[PBE0-D3(BJ) on r2SCAN+rVV10 geometries] amorphous Hf2Si2O5N2, reaction Si-N + H2 → Si-H + H-N of one molecule with one Si-N bond, at one 1.68 Å bond picked as typical, with the attacked Si bonded to 2 O and 2 N, and the leaving N to 2 Si and 1 Hf at angles of 126° and 134° to the bond (remark: a learned potential made the glass; the attacked bond doesn't fully break; a higher saddle may lie on the way): calculated Γ-point band gap of the cell at the transition state = 5.15 eV
[PBE0-D3(BJ) on r2SCAN+rVV10 geometries] amorphous phase of TiSi2O6, reaction Ti-O + NH3 → Ti-NH2 + H-O of one molecule with one Ti-O bond, for one representative 1.93 Å Ti–O bond, attacked Ti coordinated by 5 O, leaving O by 3 Ti, at 92° and 128° to the breaking bond (remark: a learned potential made the glass): calculated band gap E_g at Γ of the pristine host (no molecule present) = 5.79 eV, calculated E_g(Γ) of the cell in the reactant complex = 5.83 eV, calculated Γ-point band gap of the cell at the transition state = 5.16 eV, calculated supercell band gap at Γ in the product state = 5.67 eV
[PBE0-D3(BJ) on r2SCAN+rVV10 geometries] amorphous phase of GeSe2, reaction Se-Se + HCl → Se-Cl + H-Se of one molecule with one Se-Se bond, at one 2.44 Å bond picked as typical, with the attacked Se bonded to 1 Ge and 1 Se, and the leaving Se to 1 Ge and 1 Se at an angle of 93° to the bond (remark: a learned potential made the glass; the gap nearly closes, so one determinant may be unreliable): calculated Γ-point band gap of the cell at the transition state = 1.24 eV
[r2SCAN+rVV10] amorphous phase of La2O3, reaction La-O + H2O → La-OH + H-O of one molecule with one La-O bond, a single bond of length 2.45 Å selected for low TS energy, target La bound to 6 O, departing O bound to 4 La at 91°, 102° and 152° from the bond (remark: a learned potential made the glass; the attacked bond doesn't fully break): calculated Γ-point band gap of the cell at the transition state = 3.59 eV, calculated supercell band gap at Γ in the product state = 3.59 eV
[PBE0-D3(BJ) on r2SCAN+rVV10 geometries] hydrogenated amorphous silicon-carbon alloy (a-SiC:H) with 42 at.% H (model composition Si40C44H60), reaction Si-C + HBr → Si-Br + H-C of one molecule with one Si-C bond, reacting bond 1.88 Å long, chosen for a low transition-state energy, attacked atom Si bonded to 3 C and 1 Si, leaving atom C bonded to 2 H and 2 Si, angles 111°, 111° and 112° to the bond (remark: the glass is a bond-switching model): calculated band gap E_g at Γ of the pristine host (no molecule present) = 4.32 eV, calculated E_g(Γ) of the cell in the reactant complex = 4.34 eV, calculated Γ-point band gap of the cell at the transition state = 4.26 eV, calculated supercell band gap at Γ in the product state = 4.30 eV
[PBE0-D3(BJ) on r2SCAN+rVV10 geometries] amorphous phase of ZrO2, reaction Zr-O + CH3OH → Zr-OCH3 + H-O of one molecule with one Zr-O bond, for one representative 2.13 Å Zr–O bond, attacked Zr coordinated by 6 O, leaving O by 3 Zr, at 110° and 143° to the breaking bond (remark: a learned potential made the glass; the molecule splits at another bond first; the attacked bond doesn't fully break): calculated supercell band gap at Γ in the product state = 5.87 eV
[r2SCAN+rVV10] phosphosilicate glass with one P to eight Si (modelled as Si32P4O74), reaction P-O + H2S → P-SH + H-O of one molecule with one P-O bond, at one 1.59 Å bond picked for a low transition state and for a low product, with the attacked P bonded to 4 O, and the leaving O to 1 P and 1 Si at an angle of 136° to the bond (remark: the glass is a bond-switching model): calculated band gap E_g at Γ of the pristine host (no molecule present) = 5.94 eV, calculated E_g(Γ) of the cell in the reactant complex = 4.28 eV, calculated supercell band gap at Γ in the product state = 5.28 eV
[r2SCAN+rVV10] amorphous phase of GeSe, reaction Ge-Se + H2O → Ge-OH + H-Se of one molecule with one Ge-Se bond, at one Ge–Se–Ge linkage of 94°, 2.4 Å breaking bond selected for a low-energy final state, target Ge bonded to 4 Se, leaving Se to 2 Ge (remark: a learned potential made the glass; a higher saddle may lie on the way): calculated Γ-point band gap of the cell at the transition state = 0.96 eV